crystal & space group & functional & calculated electronic band gap [eV] \\
\hline
aluminium monosulfide & Pnnm & r2SCAN & 2.11 \\